Mn4SnSb3 (P-6m2), neutral Sb on the Mn site (next to 2 Mn, 3 Sb and 3 Sn), 32 atoms per supercell | r2SCAN | density of states within about 0.4 eV of the Fermi level 0.416 states/eV per atom | spin polarisation near the Fermi level 9.67 % | net spin moment of the cell 53.98 μB | largest spin moment on one atom 4.060 μB
Bi2Sb2Te3 (11-20) surface (R-3m), 8.7 Å slab | r2SCAN | electron affinity 4.2 eV
CaInVF6 (P312) | CAM-B3LYP | calculated gap between filled and empty levels 6.601 eV | largest spin moment on one atom 1.656 μB
Ti3VC2N2 (Cm), neutral vacant N site (next to 5 Ti and 1 V), 32 atoms per supercell | HISS | density of states within about 0.4 eV of the Fermi level 0.275 states/eV per atom
Al6N4AsP (Cm) | B3PW91 | volume 13 Å³/atom
Pt5AlSi (P4/mmm), Cd replacing Al, on 1 of 4 sublattice sites | PBEsol | density of states within about 0.4 eV of the Fermi level 0.503 states/eV per atom
ThNAt (P4/nmm), isolated sheet, 1-layer-thick film | rVV10 | energy of formation -1.8 eV/atom
Ba3In2P4 (C2/c), Si replacing In, on 1 of 8 sublattice sites | PBEsol | calculated widest gap near the Fermi level 1.082 eV | calculated gap between filled and empty levels 0.000 eV